## Fe2NiB [I-4, tetragonal]
PET-OMat-S (machine-learned potential) results
atomic volume: 9.6 A^3/atom

## Si2CO6 [C2, monoclinic], +1.5% biaxial strain in the (001) plane, other dimensions held
r²SCAN+D3(BJ) results
strain energy: 2.281 meV/atom
average in-plane normal stress (+ tensile, − compressive): 2.992 GPa